Computed values

[DFT (r2SCAN)] V_O+NH near the interface of amorphous La2O3 on amorphous SiO2, within non-crystalline La2O3, 0.5 Å from interface no. 1 (remark: one site in one model; the glass itself may hold the carrier; the passivant doesn't stay bonded at the defect; includes a wider rearrangement of the stack; its depth differs with its charge; the same calculation in HSE06 missed its lab check): trap energy E_T − E_V for the 0/-2 transition, with respect to the a-La2O3 valence band = 3.40 eV